Computed values

Compound; Symmetry; System; Theory; Remark; Result
zinc-blende CdTe; F-43m; Cl on Te's site next to P on Te's site, charge 0, atom: Cl with 3 Cd at 2.77 to 2.81 Å, part of the defect; r2SCAN ΔSCF; such values missed their lab check, which had only other elements; "Cl 2p BE shift referenced to the chlorine-on-tellurium defect with charge +1 -0.26 eV; initial-state contribution to the Cl 2p core-level shift relative to substitutional Cl on the Te site in charge state +1 -0.35 eV; final-state contribution to the Cl 2p core-level shift relative to Cl on the Te site in charge state +1 0.09 eV"
Si at the coincidence interface of Mo(110) with two sheets of graphene; -; one solute atom per 1.12 nm², matched at 16:22 surface cells, rotated by 6.2°, graphene strained by -0.1% and -2.6%; rev-vdW-DF2; "the same calculation in r2SCAN missed its lab check; an idealized interface, with no sites tried inside the graphene"; strengthening/embrittling energy per solute atom in the Rice-Wang model (solute on the cleaved graphene face, embrittling when negative) 5.33 eV